Simulation summary

When Mg1 Zr3 (Fmmm) is calculated with DFT-PBEsol, the elastic-constant Debye temperature T_D is 333.6 K.

We ran r²SCAN+rVV10 on a Co_Ti center in S3 Ti1 (P21/m) (on 1 of 8 sublattice sites) and found that its total spin magnetic moment of the cell is 1 μ_B and its maximum local spin moment is 1.165 μ_B.

When the Br1 Cs1 I2(0 0 1) surface (Pnma) (14.5 Å thin film) is calculated with r²SCAN+D4, the ionization energy is 6.3 eV.

When an Ag_Ru center in Ga1 Ir6 Ru1 (P4/mmm) (on 1 of 4 sublattice sites) is calculated with DFT-PBEsol, the electronic DOS in a window of about ±0.4 eV centered on the Fermi energy is 0.812 states/eV per atom.

When Cr3 N7 Ti4 (I4mm) is calculated with DFT-r2SCAN (remark: not the ground state), the electronic DOS in a window of about ±0.4 eV centered on the Fermi energy is 0.326 states/eV per atom, the spin polarization ratio near the Fermi energy is -5.88 % and the maximum local spin moment is 2.668 μ_B.

We ran DFT-PBEsol on the S1 Si1 U1(1 0 0) surface (P4/nmm) (5.6 Å thin film) and found that its magnetic moment per atom is 0.6 μB/atom.

We ran DFT (LDA) on a neutral In_As center in As1 In3 P2 (Pmm2) (24 atoms per supercell, pure elements as reference) (remark: doubtful: it includes the strain energy of another functional's geometry) and found that its formation enthalpy is 1.9 eV.

When Ca1 La1 P2 Pd2 (C2/m) is calculated with DFT-PBEsol, the average volume per atom is 20 A^3/atom.

When the Pt5 Ta1(1 1 0) surface (C2/m) (14.1 Å thin film) is calculated with DFT-HSE06 (remark: doubtful: it includes the strain energy of another functional's geometry), the surface formation energy is 2.3 J/m².

We ran DFT-r2SCAN on a neutral V_Ge center in Ge1 Pt1 Te1 (P213) (supercell of 24 atoms) and found that its mean radial shift ⟨Δr⟩ of the defect's first neighbours (negative if inward) is -0.007 Å and its displacement d_max of the most displaced host atom is 0.321 Å.

We ran DFT-r2SCAN on In substituting for Pd in PdSe2 (Pa-3) (1 in 8) (remark: doubtful) and found that its ΔE_sub is 0.0 eV.

When BaPdAuGe2 (Cmme) is calculated with r²SCAN+SOC, the electronic DOS in a window of about ±0.4 eV centered on the Fermi energy is 0.481 states/eV per atom.

When the Cr1 Ru3(1 0 0) surface (Pmmn) (8.4 Å thin film) is calculated with MACE-MPA-0 (machine-learned potential), the surface formation energy is 2.3 J/m².

We ran r²SCAN+D3(BJ) on Bi5 Sb1 Se2 Te7 (Cm) and found that its E_f is -0.3 eV/atom.

We ran DFT-r2SCAN on a neutral V_F center (site 2 of 6) in Au1 F12 Sb2 (P-1) (supercell of 30 atoms) (remark: doubtful: a label or description may not fit the structure that was computed) and found that its electronic DOS in a window of about ±0.4 eV centered on the Fermi energy is 0.194 states/eV per atom.

When Ba3 Na1 O12 Sr1 Ta3 (R-3m) is calculated with DFT-PBEsol, the max. Γ phonon freq. (computed cell) is 828.4 cm^-1.